First-principles data

According to PBEsol, at 300 K with vibrations, L12 LiAl3 has a volume at 300 K with vibrations by PBEsol of 16.35 Å³ per atom.
At the a learned potential, which relaxed it where DFT didn't level, Mg3NiAl2Si3 [P-62m] shows a volume, as a learned potential alone relaxes it of 16.32 Å³ per atom, a formation energy, as a learned potential alone relaxes it of -0.063 eV per atom and an energy above rivals, as a learned potential alone relaxes it of 215 meV per atom.
At the DFT-r2SCAN level, Li4HgP2 [R3m] shows a formation energy of -0.6 eV per atom.
According to DFT-r2SCAN, K3Cu3P2 [R-3m] has a computed Kane energy of the transition across the least direct gap of 0.07 eV.
At the DFT-r2SCAN level, MgGa2Si2O8 [Cmce] shows a computed band gap of 4.0 eV.
At the r²SCAN+rVV10 level, 1T-SnSe2 shows a computed Kane energy of the transition across the least direct gap of 0.21 eV and a computed height of the onset of absorption above the band gap of 0.57 eV.
At the DFT-r2SCAN level, TlPb2Ta3O10 [Pmm2] (remark: or more) shows an electron mass in the heaviest direction of 50 mₑ.
At the r²SCAN with spin-orbit coupling level, BaPb2As2 [R-3m] shows an inversion energy by r2SCAN (negative if inverted) of -0.21 eV.
At the DD-r²SCANH with spin-orbit coupling level, RbVTeO6 [Ima2] shows an excess of the least direct gap over the band gap by DD-r2SCANH of 0.09 eV.
At the DFT-r2SCAN level, ScMg2 [Fd-3m] shows a volume of 23 Å³ per atom.
According to DFT-r2SCAN, Ac2PtHg4In4 [P4/mmm] has a computed band gap of 0.0 eV.
At the Boltzmann equation in PET-OMat (on a structure that the potential relaxed and DFT didn't) level, SrNiF6 [R-3] (temperature: 300) shows a mean lattice thermal conductivity at 300 K by the Boltzmann equation in a learned potential of 1.40 W/(m K), a lattice thermal conductivity in its best direction at 300 K by the Boltzmann equation in a learned potential of 1.90 W/(m K), a lattice thermal conductivity in its worst direction at 300 K by the Boltzmann equation in a learned potential of 1.20 W/(m K), a ratio of the best direction's lattice thermal conductivity to the worst's at 300 K by the Boltzmann equation in a learned potential of 1.63, a mean lattice thermal conductivity with one isotope of each element at 300 K by the Boltzmann equation in a learned potential of 1.40 W/(m K) and a mean width of the phonons, as a share of their frequency, at 300 K by the Boltzmann equation in a learned potential of 4.3 %.